DFT results

Task: estimate the r²SCAN result for La3Pd7Ge4 (Immm).
Answer: D_calc 8.96 g/cc, decomposition energy ΔEd (compound minus competing phases) 73 meV/atom, cohesive energy 4.81 eV per atom and DOS at the Fermi level 0.70 per eV per atom

Task: estimate the r²SCAN result for YAl (Pm-3m).
Answer: D_calc 4.12 g/cc, decomposition energy ΔEd (compound minus competing phases) 41 meV/atom, cohesive energy 4.29 eV per atom and DOS at the Fermi level 0.32 per eV per atom
Experiment gives YAl (Cmcm) a density of 3.921 g/cm³ (X-ray density).

Q: What does r²SCAN give for orthorhombic ZnAlAsSe (#31) (temperature: 300)?
A: The lattice thermal conductivity along [001] at room temperature obtained by solving the BTE with r2SCAN force constants is 14.88 W/m·K.

Q: What does DD-RSH-CAM with spin-orbit coupling give for rhombohedral Y3ScO6 (#148)?
A: The calculated band gap Eg is 7.56 eV.

Q: What does r²SCAN+rVV10 with independent particles and G0W0's gap, at long wavelengths give for tetragonal K2MgGeTe4 (#121)?
A: The IPA birefringence Δn(0) in the static limit is 0.200 and the independent-particle refractive index in the long-wavelength limit is 2.45.

Task: estimate the r²SCAN+rVV10 result for CuAu-ordered InAlAs2 (#115).
Answer: phononic thermal conductivity κph parallel to the crystallographic a axis at room temperature from the BTE at the r2SCAN level 27.00 W/m·K, b-axis κl at room temperature obtained by solving the BTE with the r²SCAN functional 27.00 W/m·K, lattice thermal conductivity along [001] at room temperature obtained by solving the BTE with r2SCAN force constants 20.08 W/m·K, phonon mean free path at 50% cumulative lattice thermal conductivity at room temperature (BTE, r2SCAN) 201.8 nm, mean κ_lat at room temperature with no phonon–isotope scattering (r2SCAN phonon BTE) 24.75 W/m·K and four-phonon scattering fraction for heat-carrying modes at room temperature from the Boltzmann transport equation with r2SCAN 14.0 %

Q: What does Boltzmann equation in the hybrid HSE06 give for monazite-type lanthanum arsenate?
A: The relative coherence contribution to the lattice thermal conductivity at room temperature (BTE, HSE06) is 15.36 %, the anisotropy factor κ_lat(max)/κ_lat(min) at room temperature from the BTE with the HSE06 hybrid functional is 1.24, the lattice thermal conductivity along the least conductive direction at room temperature (BTE, HSE06) is 2.24 W/m·K, the average phonon linewidth-to-frequency ratio at room temperature from the Boltzmann transport equation with HSE06 is 2.38 % and the directionally averaged HSE06 κL at room temperature is 2.45 W/m·K.

Task: estimate the r²SCAN with independent particles and HSE06's gap, at 589 nm result for tetragonal strontium gallium tantalate (#87) (gap: HSE06, wavelength: 589, thickness: 500).
Answer: real part of the refractive index at 589 nm (provided the direct gap exceeds the photon energy) 2.024 and Δn at 589 nm (for hν < direct Eg) 0.007

Q: What does r²SCAN give for tetragonal Fe4CoSn (#123)?
A: The volume per atom is 13.0 Å3/atom.

Task: estimate the r²SCAN+rVV10 result for Zn2TeS (P-4m2).
Answer: conduction-band density of states effective mass 0.18 m0, hole DOS mass 1.34 m0, closest approach in energy of the next band to the lowest conduction band in the vicinity of the CBM 1.56 eV, lightest principal electron mass 0.17 m0, maximum directional electron effective mass 0.19 m0 and absolute CBM offset between spin channels 0.00 eV

Q: What does r²SCAN give for monoclinic FeZrSbO6 (#14)?
A: The enthalpy of formation is -2.30 eV per atom.

Q: What does strained cells' stresses (r²SCAN) give for monoclinic SrTiGeO5 (#14)?
A: The longitudinal (P-wave) modulus fed into AMSET is 178 GPa.